We ran DFT (r2SCAN) on cleavage through a sheet of C on Si sites in the (111) plane of CoSi2 (Fm-3m) (fluorite-type structure, 2.05 C per nm² or 1 per 4 primitive cells of the plane, neutral cell, cut between atomic planes 1.53 Å apart, with Si outermost on both sides) (remark: not checked against measurements; r2SCAN probably overstates the clean faces' magnetism) and found that its change in rigid work of separation per C atom relative to the pure crystal is 0.27 eV, its ideal cleavage strength (rigid separation) is 31.6 GPa and its relative change in peak traction with respect to the pure crystal is 2.8 %.